hexagonal ScAgGe(10-10) slab (P-62m), 13.8 Å thick by LDA -> work function 4.02 eV
orthorhombic Mn2Co3Al(100) slab (Cmmm), 7.9 Å thick by GGA-PBEsol -> work function 4.82 eV
Ni4Al (Imma), (001) surface, 11.9 Å film by r²SCAN -> work function 4.25 eV
Ru7Co (P-6m2), (11-20) surface, 6.7 Å film by GGA-PBEsol -> work function 4.57 eV
tetragonal Sc3Cu2(101) slab (P4/mmm), 12.6 Å thick by r2SCAN+D3(BJ)-ATM -> work function 3.64 eV
trigonal Li3CeSb2(10-10) slab (P-3m1), 11.8 Å thick by PBEsol+SOC -> work function 3.54 eV
tetragonal VPd2Au2(110) slab (I4/mmm), 3.9 Å thick by r2SCAN+SOC -> work function 4.94 eV
IrRh4In5 (P4/mmm), (110) surface, 8.8 Å film by HSE06 -> work function 4.53 eV
monoclinic La2ZnSi(010) slab (P21/m), 4.1 Å thick by vdW-DF3-opt1 -> work function 2.70 eV
Zr3PtNi2Zn3 (P-62m), (10-10) surface, 18.0 Å film by r²SCAN -> work function 3.79 eV
tetragonal Nb3Ru4Cu(100) slab (I4/mmm), 11.0 Å thick by N12 -> work function 4.19 eV
tetragonal SrAg2Zn2(100) slab (P4/nmm), 6.7 Å thick by BEEF-vdW -> work function 3.61 eV
tetragonal ThIrSi3(100) slab (I4mm), 8.5 Å thick by r²SCAN -> work function 4.07 eV
rhombohedral RbK4CuSb2(10-10) slab (R-3m), 8.5 Å thick by HSE06 -> work function 2.51 eV
hexagonal ZrAuIn(10-10) slab (P-62m), 18.7 Å thick by LDA -> work function 3.83 eV
tetragonal In2GaTe3(110) slab (I4/mmm), 9.1 Å thick by GGA-PBEsol (remark: doubtful) -> work function 4.57 eV
tetragonal ZrRhAu(110) slab (I4mm), 12.1 Å thick by HSE06 -> work function 4.19 eV
trigonal Nb3MoAl2C2(11-20) slab (P3m1), 4.6 Å thick by r2SCAN+SOC -> work function 3.64 eV
orthorhombic Ag3In(001) slab (Pmmn), 15.3 Å thick by r²SCAN -> work function 4.26 eV
Co (P6/mmm), (0001) surface, 4.0 Å film by LDA -> work function 5.25 eV [lab value: Co (P63/mmc): work function 5.2 eV (single crystal, (0001) face, angle-resolved photoemission)]
PdPtGe (I-4m2), (100) surface, 9.9 Å film by rVV10 -> work function 5.07 eV
tetragonal Hf4CN3(110) slab (P4/mmm), 9.1 Å thick by HSE06 -> work function 2.10 eV
tetragonal Ra2TeF2(100) slab (I4/mmm), 6.6 Å thick by GGA-PBEsol -> work function 2.67 eV
RuAsSe (P21), (001) surface, 8.5 Å film by mTASK -> work function 4.54 eV
monoclinic Y3Cu4Zn2(010) slab (C2/m), 8.5 Å thick by LDA -> work function 3.80 eV
Sc2TiB6 (P6/mmm), (10-10) surface, 9.3 Å film by r2SCAN+D3(BJ)-ATM -> work function 3.67 eV
CaAu2GaGe (P4/nmm), (100) surface, 8.6 Å film by v2-sregTM -> work function 3.94 eV
tetragonal SrPdSb(100) slab (I41md), 9.0 Å thick by GGA-PBEsol -> work function 3.55 eV
ordered Ta2Ge0.5Si0.5, (101)-oriented slab, ~8 Å thick, outermost Ge replaced by Ti by HSE06 (remark: doubtful: this k-mesh is coarse for a metal) -> work function 3.97 eV
tetragonal Sc5Ru4Rh(110) slab (P4/mmm), 9.0 Å thick by r²SCAN -> work function 4.01 eV
orthorhombic Zr3TiVN5(010) slab (Imm2), 6.7 Å thick by GGA-PBEsol (remark: not the ground state) -> work function 2.66 eV
tetragonal Ti2WAl(110) slab (P4/mmm), 4.6 Å thick by r²SCAN -> work function 4.45 eV